Calculated properties

Crystal  Space group  Theory  Lattice constant a [Å]  Lattice constant c [Å]  Density [g/cm³]  Mean distance to the nearest neighbour [Å]  Shortest distance from Hf to its first shell of neighbours [Å]  Longest distance from Hf to its first shell of neighbours [Å]
HfMoO5  I4mm  DFT (PBEsol)  5.258  9.646  4.414  1.854  1.981  2.013